Simulation summary

1. Cs4AuI2Cl (P2/m): r2SCAN+rVV10 electron density of states mass 1.2 m_e, effective density of conduction states at 300 K 3.3e+19 per cm³, distance to the next conduction band 0.30 eV, hole mass 3.1 m_e, hole density of states mass 3.2 m_e, effective density of valence states at 300 K 1.4e+20 per cm³
2. Cs₂KScBr₆ (Fm-3m): r2SCAN+rVV10 electron density of states mass 9.2 m_e, effective density of conduction states at 300 K 7e+20 per cm³, distance to the next conduction band 0.00 eV, hole mass 2.2 m_e, hole density of states mass 7.9 m_e, effective density of valence states at 300 K 5.6e+20 per cm³
3. NaBiCu₂F₈ (I422): r²SCAN electron density of states mass 19 m_e, effective density of conduction states at 300 K 2.1e+21 per cm³, distance to the next conduction band of its spin 0.00 eV, hole mass 42 m_e, hole density of states mass 18 m_e, effective density of valence states at 300 K 2e+21 per cm³
4. alpha-Mg2P2O7 (P21/c): r²SCAN electron density of states mass 0.48 m_e, effective density of conduction states at 300 K 8.4e+18 per cm³, distance to the next conduction band 2.08 eV, hole mass 3.6 m_e, hole density of states mass 4.3 m_e, effective density of valence states at 300 K 2.2e+20 per cm³
5. TmYH₂Br₄ (P-6m2): r2SCAN+rVV10 electron density of states mass 5.3 m_e, effective density of conduction states at 300 K 3.1e+20 per cm³, distance to the next conduction band 0.08 eV, hole mass 1.4 m_e, hole density of states mass 1.8 m_e, effective density of valence states at 300 K 6.3e+19 per cm³
6. Ba3Sc2Sb4 (C2/m): r2SCAN+rVV10 electron density of states mass 5.5 m_e, effective density of conduction states at 300 K 3.3e+20 per cm³, distance to the next conduction band 0.07 eV, hole mass 0.57 m_e, hole density of states mass 1.0 m_e, effective density of valence states at 300 K 2.5e+19 per cm³
7. CoFeP₂O₇ (P1): r2SCAN+U electron density of states mass 26 m_e, effective density of conduction states at 300 K 3.3e+21 per cm³, distance to the next conduction band of its spin 0.61 eV, hole density of states mass 22 m_e, effective density of valence states at 300 K 2.6e+21 per cm³, distance to the next valence band of its spin 0.89 eV
8. Tl₃PbI₅ (P2₁2₁2₁): r2SCAN+rVV10 electron density of states mass 0.93 m_e, effective density of conduction states at 300 K 2.3e+19 per cm³, distance to the next conduction band 0.02 eV, hole mass 2.6 m_e, hole density of states mass 5.0 m_e, effective density of valence states at 300 K 2.8e+20 per cm³
9. CrVO₃ (P1): r2SCAN+U electron density of states mass 8.8 m_e, effective density of conduction states at 300 K 6.6e+20 per cm³, distance to the next conduction band of its spin 0.04 eV, hole mass 9.5 m_e, hole density of states mass 6.2 m_e, effective density of valence states at 300 K 3.9e+20 per cm³
10. β-lithium sulfate (P2₁/c): r²SCAN electron density of states mass 0.64 m_e, effective density of conduction states at 300 K 1.3e+19 per cm³, distance to the next conduction band 1.71 eV, hole mass 16 m_e, hole density of states mass 21 m_e, effective density of valence states at 300 K 2.5e+21 per cm³
11. metanatrolite (Na2Al2Si3O10) (C2): r²SCAN electron density of states mass 0.48 m_e, effective density of conduction states at 300 K 8.2e+18 per cm³, distance to the next conduction band 2.23 eV, hole mass 34 m_e, hole density of states mass 17 m_e, effective density of valence states at 300 K 1.8e+21 per cm³
12. C₁₀H₁₂MoO₂S₄ (P-1): r2SCAN+rVV10 electron density of states mass 6.7 m_e, effective density of conduction states at 300 K 4.4e+20 per cm³, distance to the next conduction band 0.00 eV, hole mass 2.3 m_e, hole density of states mass 3.1 m_e, effective density of valence states at 300 K 1.4e+20 per cm³
13. C₆H₁₄F₄HfN₂O₂ (C2/c): r2SCAN+rVV10 electron density of states mass 20 m_e, effective density of conduction states at 300 K 2.2e+21 per cm³, distance to the next conduction band 0.00 eV, hole mass 14 m_e, hole density of states mass 12 m_e, effective density of valence states at 300 K 1e+21 per cm³
14. (ClF2)(BF4) (P21/c): r2SCAN+rVV10 electron density of states mass 19 m_e, effective density of conduction states at 300 K 2e+21 per cm³, distance to the next conduction band 0.00 eV, hole mass 39 m_e, hole density of states mass 25 m_e, effective density of valence states at 300 K 3.1e+21 per cm³
15. HfO2 (C2/m): r²SCAN electron density of states mass 3.3 m_e, effective density of conduction states at 300 K 1.5e+20 per cm³, distance to the next conduction band 0.26 eV, hole mass 6.4 m_e, hole density of states mass 11 m_e, effective density of valence states at 300 K 9.2e+20 per cm³
16. Cs₃GeTe₃ (C2/c): r2SCAN+rVV10 electron density of states mass 1.2 m_e, effective density of conduction states at 300 K 3.1e+19 per cm³, distance to the next conduction band 0.00 eV, hole mass 3.8 m_e, hole density of states mass 5.9 m_e, effective density of valence states at 300 K 3.6e+20 per cm³
17. Sr12Co10O27 (P1): r2SCAN+U electron density of states mass 17 m_e, effective density of conduction states at 300 K 1.8e+21 per cm³, distance to the next conduction band of its spin 0.15 eV, distance to the conduction bottom of the other spin 0.01 eV, hole mass 27 m_e, hole density of states mass 13 m_e
18. Rb6H4S (Cmcm): r2SCAN+rVV10 electron density of states mass 1.9 m_e, effective density of conduction states at 300 K 6.4e+19 per cm³, distance to the next conduction band 0.00 eV, hole mass 3.5 m_e, hole density of states mass 8.2 m_e, effective density of valence states at 300 K 5.8e+20 per cm³
19. Li2TlCrBr6 (R3): r2SCAN+U+rVV10 electron density of states mass 2.5 m_e, effective density of conduction states at 300 K 9.9e+19 per cm³, distance to the next conduction band of its spin 0.12 eV, distance to the conduction bottom of the other spin 1.56 eV, hole mass 3.1 m_e, hole density of states mass 6.8 m_e
20. Rb₆Si₂O₇ (P2₁/c): r²SCAN electron density of states mass 0.44 m_e, effective density of conduction states at 300 K 7.3e+18 per cm³, distance to the next conduction band 1.40 eV, hole mass 5.2 m_e, hole density of states mass 4.8 m_e, effective density of valence states at 300 K 2.7e+20 per cm³
21. spinel magnesium indium sulfide: r²SCAN electron density of states mass 0.84 m_e, effective density of conduction states at 300 K 1.9e+19 per cm³, distance to the next conduction band 0.00 eV, hole mass 1.9 m_e, hole density of states mass 6.4 m_e, effective density of valence states at 300 K 4.1e+20 per cm³
22. Rb₂ZnO₂ (P2₁/c): r²SCAN electron density of states mass 0.41 m_e, effective density of conduction states at 300 K 6.6e+18 per cm³, distance to the next conduction band 0.83 eV, hole mass 18 m_e, hole density of states mass 11 m_e, effective density of valence states at 300 K 8.7e+20 per cm³
23. C₁₂H₁₄Cl₄N₂O₂U (P-1): r2SCAN+rVV10 electron density of states mass 29 m_e, effective density of conduction states at 300 K 3.9e+21 per cm³, distance to the next conduction band 0.14 eV, hole mass 5.5 m_e, hole density of states mass 7.1 m_e, effective density of valence states at 300 K 4.8e+20 per cm³
24. Nd₂Te₄O₁₁ (C2/c): r²SCAN electron density of states mass 3.8 m_e, effective density of conduction states at 300 K 1.9e+20 per cm³, distance to the next conduction band 0.02 eV, hole mass 2.1 m_e, hole density of states mass 2.2 m_e, effective density of valence states at 300 K 8.5e+19 per cm³
25. C18H10Br2N2O2S (C2/c): r2SCAN+rVV10 electron density of states mass 7.6 m_e, effective density of conduction states at 300 K 5.3e+20 per cm³, distance to the next conduction band 0.00 eV, hole mass 3.6 m_e, hole density of states mass 4.4 m_e, effective density of valence states at 300 K 2.3e+20 per cm³
26. Sr₃O(CO₄) (I4/mcm): r²SCAN electron density of states mass 7.5 m_e, effective density of conduction states at 300 K 5.2e+20 per cm³, distance to the next conduction band 0.00 eV, hole mass 1.2 m_e, hole density of states mass 1.6 m_e, effective density of valence states at 300 K 5.2e+19 per cm³
27. Cs₃MnH₅ (I4/mcm): r²SCAN electron density of states mass 8.4 m_e, effective density of conduction states at 300 K 6.2e+20 per cm³, distance to the next conduction band of its spin 0.00 eV, hole mass 0.89 m_e, hole density of states mass 0.85 m_e, effective density of valence states at 300 K 2e+19 per cm³
28. RbO3 (P21): r²SCAN electron density of states mass 12 m_e, effective density of conduction states at 300 K 1e+21 per cm³, distance to the next conduction band of its spin 3.65 eV, hole mass 13 m_e, hole density of states mass 12 m_e, effective density of valence states at 300 K 1.1e+21 per cm³
29. Zn₃Co₂Al₄O₁₂ (C2/m): r2SCAN+U electron density of states mass 1.9 m_e, effective density of conduction states at 300 K 6.3e+19 per cm³, distance to the next conduction band 0.09 eV, hole mass 11 m_e, hole density of states mass 17 m_e, effective density of valence states at 300 K 1.8e+21 per cm³
30. Li₃TeSe₃Cl (R3m): r2SCAN+rVV10 electron density of states mass 0.71 m_e, effective density of conduction states at 300 K 1.5e+19 per cm³, distance to the next conduction band 0.80 eV, hole mass 1.2 m_e, hole density of states mass 1.2 m_e, effective density of valence states at 300 K 3.3e+19 per cm³
31. Ca(BF₄)F (C2/c): r²SCAN electron density of states mass 0.66 m_e, effective density of conduction states at 300 K 1.4e+19 per cm³, distance to the next conduction band 1.28 eV, hole mass 17 m_e, hole density of states mass 35 m_e, effective density of valence states at 300 K 5.1e+21 per cm³
32. Ce₄O₃Cl₄ (Pmm2): r2SCAN+U electron density of states mass 2.0 m_e, effective density of conduction states at 300 K 6.9e+19 per cm³, distance to the next conduction band of its spin 0.13 eV, distance to the conduction bottom of the other spin 0.28 eV, hole mass 4.4 m_e, hole density of states mass 3.0 m_e